Simulation summary

Cs2Rb2BeAsP (R3m), +2.25% biaxial strain in the (0001) plane by PET-OMat-S (machine-learned potential) → V/N 42.3 Å³ per atom
PbSr<sub>2</sub>GeO<sub>4</sub> (Pmm2) by DFT (r2SCAN) → highest phonon frequency at q = 0 for the cell used in the calculation 741.9 cm^-1
ZnSrC<sub>2</sub>O<sub>6</sub> (R-3) by DD-PBE0 → calculated minimum direct energy gap 8.742 eV
RhYBC (P4/nmm) by DFT-PBEsol → bulk modulus 183 GPa
ordered Cd<sub>0.5</sub>Zn<sub>0.5</sub>S (P3m1), ε<sub>biax</sub> = +1% in the (0001) plane by DFT (r2SCAN) → calculated minimum direct energy gap 1.885 eV
SnRb<sub>2</sub>BrI<sub>3</sub> (Immm), at the lattice parameters of Cs<sub>2</sub>SnBrI<sub>3</sub> by hybrid DFT (HSE06) → calculated minimum direct energy gap 1.395 eV
ordered Si<sub>0.5</sub>Ge<sub>0.375</sub>Sn<sub>0.125</sub> (Cm), (001)-plane biaxial strain: -3%, cell clamped out of plane by DFT-PBEsol → DOS within ~0.2 eV of E<sub>F</sub> 0.063 states/eV per atom, energy relative to the unstrained structure 20.33 meV/atom, average in-plane normal stress (+ tensile, − compressive) -4.908 GPa
PbSrC<sub>4</sub>N<sub>4</sub>S<sub>4</sub> (C2) by DFT-PBEsol (remark: doubtful) → directional harmonic mean hole mass ⟨1/m<sub>h</sub>*⟩⁻¹ 1.000 m₀
Ga2AlSbTe3 (Cm) by SG4 → V/N 30.0 Å³ per atom
B<sub>2</sub>PAs (I-42d), -4.5% [110] uniaxial strain by DFT-PBEsol (remark: without LO-TO splitting) → highest phonon wavenumber at q = 0 (without LO–TO splitting) 823 cm^-1
Sc3Ru2Cu (P4/mmm), on the lattice of Ti3Ru2Cu by OFR2 → DOS within ~0.2 eV of E<sub>F</sub> 0.537 states/eV per atom
TaAs (P-62m) by r²SCAN+D3(BJ) → calculated energy gap 0.00 eV
Au<sub>3</sub>Ag<sub>3</sub>O<sub>4</sub> (R-3m) by SevenNet-l3i5 (machine-learned potential) → Debye temperature (elastic) 122.5 K
AuPt (Pm-3m) by DFT (r2SCAN) (remark: without LO-TO splitting) → highest phonon wavenumber at q = 0 (without LO–TO splitting) 151 cm^-1
B<sub>6</sub>N<sub>5</sub>Sb (Pmm2) by MS0 → V/N 7.6 Å³ per atom
MoWTiTa (F-43m) by PET-OMat-S (machine-learned potential) → bulk modulus 198 GPa
WZr<sub>2</sub>N<sub>3</sub> (C2/m) by AM05 → calculated energy gap 0.00 eV
AuNa<sub>2</sub>H<sub>5</sub> (I4mm) by DFT (r2SCAN) → directional harmonic mean hole mass ⟨1/m<sub>h</sub>*⟩⁻¹ 0.636 m₀
Ga<sub>2</sub>SiO<sub>5</sub> (Pnnm) by SevenNet-0 (machine-learned potential) → Debye temperature (elastic) 540.7 K
Sc2AgSn (Fm-3m) by rev-vdW-DF2 → lowest optical-branch frequency at the BZ center (negative for an imaginary mode) 86.03 cm^-1
Zr<sub>3</sub>HfSc (Cm), (001)-plane biaxial strain: +2.4%, cell clamped out of plane by DFT (r2SCAN) → mean nearest-neighbor separation 3.190 Å, shortest Hf nearest-neighbour distance 3.216 Å, first-shell Hf bond distance (max.) 3.299 Å
PdFe<sub>5</sub>Pt<sub>2</sub> (I4/mmm) by DFT-PBEsol → calculated energy gap 0.00 eV
Ta2CuAl (I4/mmm) by hybrid DFT (HSE06) → formation enthalpy -0.11 eV atom⁻¹
GaAlNi (Amm2), at the lattice parameters of NiZnGa by DFT (r2SCAN) → DOS within ~0.2 eV of E<sub>F</sub> 0.352 states/eV per atom